First-principles data

Formula	Theory	d_TS(Hf-N), breaking bond [Å]	Transition-state imaginary-mode wavenumber with immobile slab atoms, sign dropped [1/cm]	q_Bader(ads) at the TS [e]	ΔZPE‡ (forward) [eV]
elementary step *HfNI2 → *HfI2 + *N on the Hf/N-terminated (100) facet of HfN	rev-vdW-DF2	2.91	67	-1.34	-0.03